crystal & space group & case & theory & result & experiment \\
\hline
ordered ZnS₀.₅Se₀.₅ & P3m1, trigonal & (0001) biaxial strain, ε = +3% & MS2 & calculated VBM–CBM gap 1.81 eV & - \\
HfNb₃O₈ & Immm, orthorhombic & - & GGA-PBE & V/N 12.2 Å³ per atom & - \\
Pb₂SiSe₄ & P2₁/c, monoclinic & +3% axial strain in the [001] direction & HSE06@PBE & calculated minimum direct energy gap 2.267 eV & - \\
InGa₂SbAs₂ & P3m1, trigonal & - & PET-OMat-S (machine-learned potential) & C44 25.10 GPa; isotropic Poisson ratio (VRH) 0.261; empirical-model Hv 4.215 GPa; speed of sound (longitudinal, polycrystalline) 4.067 km/s; polycrystalline transverse sound velocity 2.312 km/s; Debye temperature (elastic) 252.4 K & - \\
LaPbGe & P6̄m2, hexagonal & - & LAK & D(E) averaged from about 0.2 eV below to about 0.2 eV above E_F 0.556 states/eV per atom; Fermi-surface average of v_F 5.784 10⁵ m/s & - \\
zinc(II) selenide & P4₂/mnm, tetragonal & - & GGA-PBEsol & Voigt–Reuss–Hill shear modulus 18.69 GPa; isotropic Young's modulus in the Voigt–Reuss–Hill (VRH) scheme 50.73 GPa; C11 71.16 GPa; C12 51.49 GPa; C13 45.58 GPa & ZnSe (F-43m): shear modulus 29 GPa (polycrystal, 298 K), Young's modulus 67 GPa (polycrystal, standard CVD) \\
ordered CsAuI₁.₅Cl₁.₅ & Fmm2, orthorhombic & -3.6% strain along the [001] axis, no transverse cell relaxation & PET-OMAD-S+D3(BJ) (machine-learned potential) & total energy per atom referenced to zero strain 7.271 meV/atom; applied uniaxial stress (σ > 0 for tension) -2.192 GPa & - \\
ordered Cu₂Sb₀.₂₅As₀.₇₅ & Amm2, orthorhombic & (010) biaxial strain, ε = -0.5% & r²SCAN & D(E) averaged from about 0.4 eV below to about 0.4 eV above E_F 0.300 states/eV per atom; total energy per atom referenced to zero strain 0.474 meV/atom; direction-averaged in-plane stress σ_ip (positive for tension) -1.033 GPa & - \\